Calculated properties

According to HSE, the Cd1 Cu2 S1 Se3 Si1(001) surface in Cm, no. 8 (top layer a half layer of Cu, then 2 Se, from the bulk band edges) has an ionization potential of 5.29 eV.

According to r²SCAN with HSE06 band edges, Si on N's site in Al2(CN2)3 in R-3c (remark: further charges may be stable) has a transition level above valence band (+3/+1) of 2.30 eV, a transition level below conduction band (+3/+1) of 1.87 eV, a transition level above valence band (+1/0) of 2.42 eV, a transition level below conduction band (+1/0) of 1.75 eV, a transition level above valence band (0/-1) of 3.13 eV and a transition level below conduction band (0/-1) of 1.04 eV.

According to r²SCAN+rVV10, BaBiBSe4 in C2/m has an energy above hull of 29 meV/atom, a cohesive energy of 4.05 eV/atom, a density of 5.70 g/cm³ and a formation energy with spin-orbit coupling of -0.892 eV/atom.

At the r²SCAN with HSE06 band edges level, F on O's site in CsOH in Pnma (remark: further charges may be stable) shows a transition level above valence band (+1/-1) of 4.09 eV and a transition level below conduction band (+1/-1) of 1.33 eV.

At the r²SCAN level, the Au1 K3 Sn4(100) surface in Pmmn, no. 59 (top layer Sn, then K₃AuSn₂, from the bulk band edges) shows an electron affinity of 3.12 eV.

At the HSE level, the scheelite-type scandium vanadate(112) surface (top layer O, then 2 O, from the bulk band edges) shows an ionization potential of 8.64 eV.

At the r²SCAN+rVV10 with HSE06 band edges level, a molybdenum-for-arsenic substitution (MoAs) in As1 In1 S4 in I4̄, no. 82 shows an emission width at 300 K (electron capture at charge +1) of 0.31 eV.

According to HSE, an indium-for-cadmium substitution (InCd) in Cd1 Cu2 S1 Sn1 Te3 in Cm, no. 8 has a transition level above valence band (+1/0) of 0.71 eV and a transition level below conduction band (+1/0) of 0.02 eV.

At the r²SCAN level, the C36 Laves phase HfZn₂(0001) surface (top layer Hf, then Zn and, on the other side, top layer 3 Zn, then Hf and Zn) shows a mean surface energy of 1.76 J/m² and a mean tensile surface stress averaged over directions of 1.8 N/m.

At the r²SCAN level, tungsten interstitial migration in zinc selenide in F4̄3m, no. 216 (zinc-blende, 1+ charge state, unpaired electrons: 1) (remark: The search reached its limit of time before it had tried every likely hop, so a lower path is likelier than usual; If the spin changes on the way, to 3 unpaired electrons, the barrier in r2SCAN could be as low as 0.72 eV) shows a migration barrier (in all three dimensions) of 1.14 eV.

According to HSE, the Cd1 Hg2 S4 Zn1(110) surface in I4̄2m, no. 121 (top layer S, then 2 Hg, from the bulk band edges) has an electron affinity of 5.16 eV.

At the r²SCAN level, the Co1 P1 V1(100) surface in Pnma, no. 62 (top layer V, then Co) shows a tensile surface stress averaged over directions of 0.0 N/m.